{"formula": "beta-molybdenum disilicide", "sg": "#180", "case": "S on the Si site", "xc": "DFT-r2SCAN", "nearest-neighbour S–Mo distance, charge state -2 [angstrom]": 2.39, "off-center distance of the S dopant, charge state -2 [angstrom]": 0.33}